## ZnCdMg₂O₄ [P4/mmm, No. 123]
PW91 results
atomic volume: 11.1 Å3/atom